We ran LDA on ordered Hf0.5Zr0.5NbGe in I4mm and found that its E_f is -0.73 eV per atom.
We ran MS2 on TaMoIr2 in Pmmm and found that its density of states within about 0.2 eV of the Fermi energy is 0.757 states/eV per atom and its Fermi velocity averaged over the Fermi surface is 5.246 10⁵ m/s.
When LaInAl in P63/mmc is calculated with rVV10, the V/N is 26.6 Å³/atom.
When PbGe3Si2N8 in R-3m is calculated with r²SCAN, the V/N is 10.2 Å³/atom.
We ran TPSS on BeZnGe2P2As2 in P1 and found that its reciprocal of the direction-averaged inverse hole effective mass is 0.201 m0.
When AgPdP in F-43m is calculated with HSE06, the computed band gap Eg is 0.00 eV.
When Ba2Ga4Te3Se5 in Pm is calculated with PBEsol, the reciprocal of the direction-averaged inverse hole effective mass is 0.718 m0, the Voigt–Reuss–Hill shear modulus is 15.40 GPa, the Hill Young's modulus EH is 38.94 GPa, the ω_max(Γ) of the simulation cell is 264.9 1/cm, the BaGa2Te4–BaGa2Se4 mixing energy (Cccm endmembers as reference) is 10.72 meV atom⁻¹ and the ν (Hill average) is 0.265.
We ran PBEsol on In4NPSb2 in I-4 and found that its E_f is 0.01 eV per atom.
We ran PET-MAD-S 1.6 (machine-learned potential) on Pt3CuAl2 in P3m1 (+3.6% biaxial strain in the (0001) plane) and found that its V/N is 15.4 Å³/atom.
When Ni2PdSi2 in P4/mbm is calculated with SevenNet-0 (machine-learned potential), the lowest Γ-point phonon frequency excluding acoustic modes (imaginary reported as negative) is 51.36 1/cm.
When InAsO2 in R-3m is calculated with PBEsol, the Debye temperature ΘD from the average sound velocity is 384.5 K.
We ran PBEsol on TaVB4 in P6/mmm and found that its stiffness matrix element C33 is 488.6 GPa, its stiffness matrix element C44 is 238.9 GPa, its ν (Hill average) is 0.196, its polycrystalline P-wave velocity is 8.264 km s⁻¹, its aggregate shear-wave velocity VS is 5.084 km s⁻¹ and its Debye temperature ΘD from the average sound velocity is 822.4 K.